First-principles data

## perovskite BaTiO3 with 1 La for Ba and 1 Al for Ti in 8 formula units, one quasi-random cell, stress-free, space group R3m
r2SCAN+rVV10 results
remark: not checked against measurements
mean bond length of Ba: 2.815 Å
shortest bond of Ba: 2.751 Å
effective coordination number of Ba: 11.9
largest displacement of Ba from its ideal site: 0.07 Å
mean bond length of La: 2.701 Å
shortest bond of La: 2.567 Å

## perovskite BaZrO3 with 1 Bi for Ba and 1 Li for Ba in 8 formula units, lowest arrangement found, stress-free, space group P4mm
r2SCAN+rVV10 results
remark: not checked against measurements
mean bond length of Ba: 2.919 Å
shortest bond of Ba: 2.741 Å
effective coordination number of Ba: 11.2
largest displacement of Ba from its ideal site: 0.20 Å
mean bond length of Bi: 2.263 Å
shortest bond of Bi: 2.261 Å

## perovskite-phase BaZrO3 with 1 indium and 1 tantalum co-substituted for zirconium in every 8 formula units, lowest arrangement found, stress-free, space group P-1
r2SCAN+rVV10 results
remark: not checked against measurements; its symmetry isn't settled
mean bond length of Ba: 2.957 Å
shortest bond of Ba: 2.908 Å
effective coordination number of Ba: 12.0
largest displacement of Ba from its ideal site: 0.04 Å
mean bond length of Zr: 2.094 Å
shortest bond of Zr: 2.057 Å

## perovskite BaZrO3 with 2 Zr replaced by Hf in a supercell of 8 formula units, one quasi-random cell, stress-free, space group Cmcm
r2SCAN+rVV10 results
remark: not checked against measurements; its symmetry isn't settled
mean bond length of Ba: 2.960 Å
shortest bond of Ba: 2.930 Å
effective coordination number of Ba: 12.0
largest displacement of Ba from its ideal site: 0.01 Å
mean bond length of Hf: 2.087 Å
shortest bond of Hf: 2.083 Å

## perovskite-phase BaTiO3 with 1 lanthanum and 1 lithium co-substituted for barium in every 8 formula units, lowest arrangement found, stress-free, space group P4mm
r2SCAN+rVV10 results
remark: not checked against measurements
mean bond length of Ba: 2.813 Å
shortest bond of Ba: 2.742 Å
effective coordination number of Ba: 11.8
largest displacement of Ba from its ideal site: 0.20 Å
mean bond length of Li: 2.107 Å
shortest bond of Li: 2.107 Å